Computed values

At the DFT (PBEsol) level, a substitutional Ge impurity (GeNb) in columbium (remark: this method makes the host too soft in shear; this method missed its lab check) shows a slope of the formation energy with tensile biaxial strain in the (110) plane of 20 meV/% and a slope of the formation energy with tensile strain under uniaxial stress along [100] of 12 meV/%.